Task: estimate the DFT (PBE) result for CaC2-type BaO$_{2}$ (+1.6% (100) biaxial strain).
Answer: energy difference ΔE with respect to the unstrained lattice 3.348 meV atom⁻¹ and mean in-plane stress σ$_{∥}$ (positive = tensile) 1.859 GPa